DFT results

NH4Cl (P-43m)
functional: r2SCAN+D4
mean high-frequency relative permittivity: 2.740
orientationally averaged refractive index in the long-wavelength limit: 1.655
birefringence Δn (ne − no): 0.000
experiment: NH4Cl (CsCl type, Pm-3m): electronic permittivity = 2.62; NH4Cl (α): refractive index = 1.6422 (at 589 nm)

Ga2BP3 (I-4m2)
functional: HSE12
computed E_gap: 1.70 eV

Nb2TaMo (C2/m), same cell size and shape as Nb2WMo
functional: SG4
N(E) within ~0.2 eV of EF: 1.103 states/eV per atom
average Fermi velocity: 5.480 10⁵ m/s

Cd3Zn2S5 (R3m)
functional: Stillinger-Weber (force field)
volume: 22.6 Å^3/atom